Computed values

formula  space group  case  functional  result
dhcp FeH  P6_3/mmc  (10-13) face  r²SCAN  work function Φ 4.46 eV
F5PZn4  P2_1  -  r2SCAN+rVV10  average volume per atom 13.1 Å³ per atom